Simulation summary

With r2SCAN+U shifted to the HSE06 gap, we obtain for orthorhombic Na<sub>2</sub>Ce<sub>2</sub>Cl<sub>7</sub> [Imm2, No. 44] a threshold energy for direct absorption of 10 per micrometer of 1.52 eV.

With r2SCAN shifted to the HSE06 gap, we obtain for cubic sodium hexafluoroantimonate(V) (NaSbF<sub>6</sub>) [Fm-3m, No. 225] a threshold energy for direct absorption of 10 per micrometer of 8.59 eV, a direct-transition absorption coefficient α(589 nm) of 0.00 per μm and an ideal solar cell efficiency for a 0.5 μm thick absorber with direct absorption only of 0.0 %.